compound  space group  case  theory  result
(11-20) CuPtNb surface  No. 187  slab thickness = 10.8 Å  DFT-PBEsol  electron work function 4.8 eV
Cu2HgSnS4  I-42m  As substituting for Sn, 1 in 4  DFT-PBEsol  substitutional energy 1.4 eV
(10-10) Al3CuNb2 surface  No. 194  slab thickness = 13.3 Å  DFT-r2SCAN  surface energy 2.3 J m⁻²
ZnAg2La  No. 166  -  HSEsol+SOC  density of electronic states g(E) within roughly 0.2 eV on either side of the Fermi level 0.611 states/eV per atom; Fermi-surface average of v_F 5.592 10⁵ m/s